Q: What does r2SCAN give for Ag2GaAlO4 (I-4) (at 300 K)?
A: The median phonon MFP for thermal transport is 1.9 nm, the κ-weighted median phonon speed is 1.7 km/s and the median τ of heat-carrying phonons is 1.5 ps.

Task: estimate the r2SCAN result for spinel Y2MgS4 (temperature: 600 K).
Answer: median phonon MFP for thermal transport 43 nm, κ-weighted median phonon speed 2.7 km/s and median τ of heat-carrying phonons 16 ps

Task: estimate the r2SCAN result for olivine-type NaLuSiO4 (temperature: 300 K).
Answer: median phonon MFP for thermal transport 45 nm, κ-weighted median phonon speed 2.9 km/s and median τ of heat-carrying phonons 16 ps

Q: What does r2SCAN give for YPS (Pnma, No. 62) (temperature: 300 K)?
A: The median phonon MFP for thermal transport is 26 nm, the κ-weighted median phonon speed is 3.0 km/s and the median τ of heat-carrying phonons is 8.2 ps.

Q: What does r2SCAN give for MgSn2O3 (Pnma, No. 62) (temperature: 300 K)?
A: The median phonon MFP for thermal transport is 24 nm, the κ-weighted median phonon speed is 2.1 km/s and the median τ of heat-carrying phonons is 10 ps.

Task: estimate the r2SCAN+rVV10 result for SrLa2Se4 (I-42d, No. 122) (temperature: 600 K).
Answer: median phonon MFP for thermal transport 6.2 nm, κ-weighted median phonon speed 2.1 km/s and median τ of heat-carrying phonons 2.9 ps

Q: What does r2SCAN give for ZnSiAs2 (R3m) (at 300 K)?
A: The median phonon MFP for thermal transport is 150 nm, the κ-weighted median phonon speed is 2.6 km/s and the median τ of heat-carrying phonons is 56 ps.

Q: What does r2SCAN+rVV10 give for K2SiAs2 (Ibam) (at 600 K)?
A: The median phonon MFP for thermal transport is 8.2 nm, the κ-weighted median phonon speed is 2.1 km/s and the median τ of heat-carrying phonons is 3.1 ps.

Q: What does r2SCAN+U give for MnO2 (Fd-3m, No. 227) (temperature: 300 K)?
A: The median phonon MFP for thermal transport is 110 nm, the κ-weighted median phonon speed is 3.7 km/s and the median τ of heat-carrying phonons is 28 ps.

Task: estimate the r2SCAN+rVV10 result for Sr3LaP3 (P213, No. 198) (temperature: 300 K).
Answer: median phonon MFP for thermal transport 29 nm, κ-weighted median phonon speed 2.2 km/s and median τ of heat-carrying phonons 10 ps

Task: estimate the r2SCAN+rVV10 result for CrZr3S8 (R-3m, No. 166) (temperature: 300 K).
Answer: median phonon MFP for thermal transport 64 nm, κ-weighted median phonon speed 3.0 km/s and median τ of heat-carrying phonons 19 ps

Q: What does r2SCAN+rVV10 give for BaCaMgSbP (Cmc21, No. 36) (temperature: 600 K)?
A: The median phonon MFP for thermal transport is 16 nm, the κ-weighted median phonon speed is 2.1 km/s and the median τ of heat-carrying phonons is 7.0 ps.

Q: What does r2SCAN give for sulvanite Cu3NbS4 (P-43m) (at 600 K)?
A: The median phonon MFP for thermal transport is 24 nm, the κ-weighted median phonon speed is 2.2 km/s and the median τ of heat-carrying phonons is 8.1 ps.

Task: estimate the r2SCAN+rVV10 result for CoTaTe2 (P3m1, No. 156) (temperature: 300 K).
Answer: median phonon MFP for thermal transport 95 nm, κ-weighted median phonon speed 2.2 km/s and median τ of heat-carrying phonons 30 ps

Task: estimate the r2SCAN+U result for Co2SiO4 (Pnma, No. 62) (temperature: 600 K).
Answer: median phonon MFP for thermal transport 11 nm, κ-weighted median phonon speed 3.5 km/s and median τ of heat-carrying phonons 3.2 ps

Task: estimate the r2SCAN+rVV10 result for 3R-MoSeS (temperature: 300 K).
Answer: median phonon MFP for thermal transport 140 nm, κ-weighted median phonon speed 3.2 km/s and median τ of heat-carrying phonons 32 ps

Q: What does r2SCAN give for SrAl2S4 (Fddd, No. 70) (temperature: 300 K)?
A: The median phonon MFP for thermal transport is 52 nm, the κ-weighted median phonon speed is 2.8 km/s and the median τ of heat-carrying phonons is 17 ps.

Task: estimate the r2SCAN result for SrGe(BO3)2 (R-3, No. 148) (temperature: 300 K).
Answer: median phonon MFP for thermal transport 49 nm, κ-weighted median phonon speed 3.7 km/s and median τ of heat-carrying phonons 12 ps

Q: What does r2SCAN give for Cu2CdSiS4 (I-42m, No. 121) (temperature: 300 K)?
A: The median phonon MFP for thermal transport is 130 nm, the κ-weighted median phonon speed is 2.6 km/s and the median τ of heat-carrying phonons is 46 ps.

Task: estimate the r2SCAN result for ordered Ba0.2Sr0.8O (C2/m, No. 12) (temperature: 300 K).
Answer: median phonon MFP for thermal transport 39 nm, κ-weighted median phonon speed 2.8 km/s and median τ of heat-carrying phonons 12 ps

Q: What does r2SCAN+rVV10 give for CsBaVS4 (Pnma, No. 62) (temperature: 300 K)?
A: The median phonon MFP for thermal transport is 10 nm, the κ-weighted median phonon speed is 1.7 km/s and the median τ of heat-carrying phonons is 6.2 ps.

Q: What does r2SCAN+U give for CaCu3Fe2Sb2O12 (Pn-3) (at 600 K)?
A: The median phonon MFP for thermal transport is 27 nm, the κ-weighted median phonon speed is 3.8 km/s and the median τ of heat-carrying phonons is 5.7 ps.

Q: What does r2SCAN give for GaAl2CrS6 (C2/c, No. 15) (temperature: 300 K)?
A: The median phonon MFP for thermal transport is 81 nm, the κ-weighted median phonon speed is 3.8 km/s and the median τ of heat-carrying phonons is 20 ps.

Task: estimate the r2SCAN+rVV10 result for MgIn2SnAs4 (I-42m, No. 121) (temperature: 600 K).
Answer: median phonon MFP for thermal transport 130 nm, κ-weighted median phonon speed 2.1 km/s and median τ of heat-carrying phonons 51 ps